HSE06 hybrid DFT gives SmH3 (P-3c1) an intrinsic carrier concentration at room temperature of 1.5e+15 per cm³, an intrinsic carrier concentration at 600 K of 2.7e+17 per cm³ and an intrinsic carrier concentration at 900 K of 2e+18 per cm³.

r²SCAN+SOC gives Ag2HgGeTe4 (I-4) (remark: The undoped crystal's own electrons and holes change the coefficient by 10 μV/K or more up to 10¹⁹ per cm³ at 300 K, up to 10¹⁹ at 600 K and up to 10²⁰ at 900 K, and the second set's often at heavier doping and lower temperature too. Those values, of which some even have their sign reversed, hang on the gap, and on giving electrons and holes the same relaxation time. r2SCAN usually makes a gap too narrow. HSE06 gives these bands a gap of 0.33 eV) an intrinsic carrier concentration at room temperature of 7.2e+17 per cm³, an intrinsic carrier concentration at 600 K of 4.3e+18 per cm³ and an intrinsic carrier concentration at 900 K of 1.6e+19 per cm³.

HSE06+SOC predicts that LiBa2Si3 (Fddd) has an intrinsic carrier concentration at room temperature of 1e+17 per cm³, an intrinsic carrier concentration at 600 K of 9.3e+18 per cm³ and an intrinsic carrier concentration at 900 K of 5.5e+19 per cm³.

r²SCAN+SOC gives orthorhombic CaRh2O4 (Pnma, orthorhombic) (remark: The undoped crystal's own electrons and holes change the coefficient by 10 μV/K or more up to 10¹⁹ per cm³ at 900 K, and the second set's often at heavier doping and lower temperature too. Those values, of which some even have their sign reversed, hang on the gap, and on giving electrons and holes the same relaxation time. r2SCAN usually makes a gap too narrow. HSE06 gives these bands a gap of 2.76 eV; The holes are so heavy that they may hop rather than move in bands, which the calculation assumes) an intrinsic carrier concentration at 900 K of 4.9e+17 per cm³.

r²SCAN+SOC gives monoclinic PbP7 (P21/c, monoclinic) (remark: The undoped crystal's own electrons and holes change the coefficient by 10 μV/K or more up to 10¹⁸ per cm³ at 900 K, and the second set's often at heavier doping and lower temperature too. Those values hang on the gap, and on giving electrons and holes the same relaxation time. r2SCAN usually makes a gap too narrow. HSE06 gives these bands a gap of 1.21 eV) an intrinsic carrier concentration at 600 K of 1.8e+16 per cm³ and an intrinsic carrier concentration at 900 K of 6.8e+17 per cm³.

r²SCAN+SOC predicts that monoclinic Ag2GeS3 (Cc, monoclinic) (remark: The undoped crystal's own electrons and holes change the coefficient by 10 μV/K or more up to 10¹⁹ per cm³ at 900 K, and the second set's often at heavier doping and lower temperature too. Those values, of which some even have their sign reversed, hang on the gap, and on giving electrons and holes the same relaxation time. r2SCAN usually makes a gap too narrow. HSE06 gives these bands a gap of 1.54 eV) has an intrinsic carrier concentration at 600 K of 1.1e+16 per cm³ and an intrinsic carrier concentration at 900 K of 4e+17 per cm³.

HSE06+SOC predicts that monoclinic AgPt2S4 (P2/m, monoclinic) has an intrinsic carrier concentration at 600 K of 1.2e+15 per cm³ and an intrinsic carrier concentration at 900 K of 1e+17 per cm³.

r²SCAN+SOC predicts that cubic LiZnSb (remark: The undoped crystal's own electrons and holes change the coefficient by 10 μV/K or more up to 10¹⁸ per cm³ at 900 K, and the second set's often at heavier doping and lower temperature too. Those values hang on the gap, and on giving electrons and holes the same relaxation time. r2SCAN usually makes a gap too narrow. HSE06 gives these bands a gap of 1.17 eV) has an intrinsic carrier concentration at 600 K of 2.9e+15 per cm³ and an intrinsic carrier concentration at 900 K of 1.7e+17 per cm³.

HSE06+SOC gives rhombohedral SiAsSe3 (R-3, rhombohedral) an intrinsic carrier concentration at 900 K of 3.4e+15 per cm³.

r²SCAN+SOC predicts that α-NaFeO2-type SrHfN2 (R-3m, rhombohedral) (remark: The undoped crystal's own electrons and holes change the coefficient by 10 μV/K or more up to 10¹⁸ per cm³ at 600 K and up to 10¹⁹ at 900 K, and the second set's often at heavier doping and lower temperature too. Those values, of which some even have their sign reversed, hang on the gap, and on giving electrons and holes the same relaxation time. r2SCAN usually makes a gap too narrow. HSE06 gives these bands a gap of 1.13 eV) has an intrinsic carrier concentration at room temperature of 1.4e+14 per cm³, an intrinsic carrier concentration at 600 K of 1.4e+17 per cm³ and an intrinsic carrier concentration at 900 K of 2.1e+18 per cm³.

r²SCAN+SOC predicts that monoclinic CdZn2O3 (Cc, monoclinic) (remark: The undoped crystal's own electrons and holes change the coefficient by 10 μV/K or more up to 10¹⁸ per cm³ at 600 K and up to 10¹⁹ at 900 K, and the second set's often at heavier doping and lower temperature too. Those values, of which some even have their sign reversed, hang on the gap, and on giving electrons and holes the same relaxation time. r2SCAN usually makes a gap too narrow. HSE06 gives these bands a gap of 1.72 eV) has an intrinsic carrier concentration at room temperature of 2.1e+14 per cm³, an intrinsic carrier concentration at 600 K of 1.7e+17 per cm³ and an intrinsic carrier concentration at 900 K of 2.1e+18 per cm³.

HSE06+SOC predicts that Cd2OS (Cm) has an intrinsic carrier concentration at 900 K of 3.2e+16 per cm³.

r²SCAN+SOC gives trigonal GaGeAsSe (P3m1, trigonal) (remark: The undoped crystal's own electrons and holes change the coefficient by 10 μV/K or more up to 10¹⁸ per cm³ at 900 K, and the second set's often at heavier doping and lower temperature too. Those values hang on the gap, and on giving electrons and holes the same relaxation time. r2SCAN usually makes a gap too narrow. HSE06 gives these bands a gap of 1.10 eV) an intrinsic carrier concentration at 600 K of 2.6e+16 per cm³ and an intrinsic carrier concentration at 900 K of 6.5e+17 per cm³.

HSE06+SOC gives trigonal HgSnS (P3m1, trigonal) an intrinsic carrier concentration at room temperature of 2e+14 per cm³, an intrinsic carrier concentration at 600 K of 2e+17 per cm³ and an intrinsic carrier concentration at 900 K of 2.7e+18 per cm³.

r²SCAN+SOC gives tetragonal HfCuGe (I4/mmm, tetragonal) (remark: The undoped crystal's own electrons and holes change the coefficient by 10 μV/K or more up to 10²¹ per cm³ at 300 K, up to 10²¹ at 600 K and up to 10²¹ at 900 K, and the second set's often at heavier doping and lower temperature too. Those values hang on the overlap, and on giving electrons and holes the same relaxation time. HSE06 gives these bands no gap) an intrinsic carrier concentration at room temperature of 5e+21 per cm³, an intrinsic carrier concentration at 600 K of 5.1e+21 per cm³ and an intrinsic carrier concentration at 900 K of 5.1e+21 per cm³.

r²SCAN+SOC predicts that monoclinic USb2O6 (C2/m, monoclinic) (remark: The undoped crystal's own electrons and holes change the coefficient by 10 μV/K or more up to 10¹⁸ per cm³ at 900 K, and the second set's often at heavier doping and lower temperature too. Those values hang on the gap, and on giving electrons and holes the same relaxation time. r2SCAN usually makes a gap too narrow. HSE06 gives these bands a gap of 2.43 eV) has an intrinsic carrier concentration at 900 K of 4.5e+17 per cm³.